First-principles data

PBE0-D3(BJ) gives gaseous [MnBr2]2 (remark: a ground state's spin is unsure) an energy of the undecet relative to the singlet of 7.3 kJ/mol.

r2SCAN+rVV10 gives a freestanding GaN thin film with (110) surfaces and 16 cation layers derived from the Fm-3m rocksalt structure (clean slab) (remark: this method missed its lab check) an expansion (+) or contraction (−) of the 1–2 cation layer spacing relative to bulk (numbering starts at the outermost layer, both faces averaged) of -0.1 %, an expansion (+) or contraction (−) of the 2–3 cation layer spacing relative to bulk (numbering starts at the outermost layer, both faces averaged) of 13.7 %, an expansion (+) or contraction (−) of the 3–4 cation layer spacing relative to bulk (numbering starts at the outermost layer, both faces averaged) of 18.8 %, an expansion (+) or contraction (−) of the 4–5 cation layer spacing relative to bulk (numbering starts at the outermost layer, both faces averaged) of -7.8 %, an expansion (+) or contraction (−) of the 5–6 cation layer spacing relative to bulk (numbering starts at the outermost layer, both faces averaged) of 4.0 % and an expansion (+) or contraction (−) of the 6–7 cation layer spacing relative to bulk (numbering starts at the outermost layer, both faces averaged) of -2.3 %.

r2SCAN+rVV10 predicts that wurtzite GaN co-doped with Be (12.5% of cation sites) and Hf (12.5% of cation sites) (fully relaxed, single Ga₃₆Be₆Hf₆N₄₈ SQS) (remark: not checked against measurements) has a kt² of 8.1 %.

LC-ωPBE-D3(BJ)/SMD//B3LYP-D4 gives the aqueous cleavage of the Ti-O bond of TiF3-OTi(OH)3 (a cluster model of TiO2) by acid hydrolysis with H3O⁺ (3 further explicit waters, etchant at 1 mol/L, hydrolysis) (remark: this method missed its lab check; probably too high, as the hydronium must stay beside the bond; the metal has fewer neighbors than in many solids, so may react far more easily than its film; the metal may hold too few waters; ωB97M-V's barriers on metals are below measured ones; forms with a further bridge, which can be much lower, were left out) an activation free energy at 25 °C (largest rise from the reactants or any earlier minimum) of 51.1 kJ mol⁻¹ and a base-10 logarithm of the per-bond Eyring rate in s⁻¹ at 25 °C and an etchant concentration of 1 mol L⁻¹ of 3.8.

r2SCAN on HSE06 geometries predicts that Cu substituting for In (Cu_In) in bixbyite indium oxide (charge +1, spin 3/2, on the In site with 6 O at a mean 2.18 Å, about C1 symmetry, nucleus: Cu with 6 O at 1.99 to 2.08 Å, part of the defect and with the most spin) (remark: transition-metal guests' couplings missed their lab check; the ground state is unsure; the orbital term is left out, and may be large) has an axial hyperfine parameter b of copper-63 (A∥ = a_iso + 2b) of -12.1 MHz.

r2SCAN-D4//PBE0-D3(BJ) gives the gas-phase reaction P(NMe2)3 → PH(NMe2)2 + MeN=CH2 (remark: not checked against measurements) a molar enthalpy of reaction, Δ_rH_m, at 298 K of 115.8 kJ mol⁻¹.

rev-vdW-DF2 gives Al(CH3)3 adsorbed on Al/Ni-terminated NiAl(110) precovered with 2.4 acac per nm² (1.64 nm² cell, acac: acetylacetonate) (remark: this method missed its lab check on clean surfaces) an E_ads (negative if bound) of -0.56 eV.

B2GP-PLYP-D3(BJ)//ωB97X-D3(BJ) predicts that the gas-phase dissociative ionization e⁻ + Ir(acac)(C4H6) → Ir(acac) + 1,3-C4H6⁺ + 2 e⁻ (acac: acetylacetonato, ligand: butadiene) (remark: not checked against measurements) has a thermochemical onset at 0 K of 13.22 eV.